A top Zr atom (originally bonded to 6 F; already out on the surface, 6.4 Å from its lattice site) carrying 4 CH3 (the surface has 4 F fewer) on fluorinated m-ZrO2(-111) with 18.0 F/nm² (on a reconstructed surface, cell area 1.33 nm²) was studied in r²SCAN+rVV10 (remark: the surface has many rebuilt forms, and lower ones may exist; the surface is metastable, as it has a lower form), where its atoms-in-molecules (AIM) Bader charge of Zr equals 2.27 e, its sum of the Bader charges of the ligands equals -1.93 e, its displacement of the Zr atom away from the surface equals -0.03 Å, its smallest bond length linking the zirconium atom to the surface equals 2.18 Å and its remaining surface coordination of the Zr atom, ligands excluded equals 1. A zirconium-on-antimony substitution (Zr(Sb)) in BiSbTe3 [No. 10] (chemically ordered alloy) was studied in r²SCAN+rVV10, where its Q_Bader(Zr), q = +1 equals 1.79 e.